First-principles data

Within DFT (r2SCAN), the (100) surface of Sc4MgIn3 [Pmma] is found to have a specific surface energy of 1.11 J/m².

Cu6Li(0001) surface [R-3] was studied in DFT (r2SCAN), where its specific surface energy equals 1.38 J/m².

The (21-31) surface of Y2Ti2Co15 [R-3m] was studied in DFT (r2SCAN), where its specific surface energy equals 2.17 J/m².

The (131) surface of SrZn4Ge2 [Cmmm] was studied in DFT (r2SCAN), where its specific surface energy equals 0.68 J/m².

Within DFT (r2SCAN), HfRh2Sc(112) surface [I4/mmm] is found to have a specific surface energy of 1.54 J/m².

Within r2SCAN+rVV10, GaO6Y3(110) surface [Cmc21] is found to have a specific surface energy of 1.32 J/m².

CrNb4Si3(310) surface [I4/mcm] (without spin polarization) was studied in DFT-PBEsol, where its specific surface energy equals 2.72 J/m².

OSc6Zr2(20-1) surface [C2/m] was studied in DFT (r2SCAN), where its specific surface energy equals 1.35 J/m².